Calculations on tetragonal MoNiAu2 in P4mm, No. 99 with DFT-r2SCAN yield a density of states within about 0.2 eV of the Fermi level of 0.679 states/eV per atom, a mean Fermi velocity of 4.028 10⁵ m/s, a Drude plasma energy (mean over directions) of 5.143 eV, a Drude plasma energy (in the basal plane) of 5.486 eV, a Drude plasma energy (along c) of 4.376 eV and a resistivity times mean free path, ρλ (mean over directions) of 9.508 10⁻¹⁶ Ω m². With r²SCAN+rVV10, we obtain for rhombohedral In3Ga5P2As6 in R3m, No. 160 (+1.6% biaxial strain in the (0001) plane) a volume of 24.5 Å³ per atom.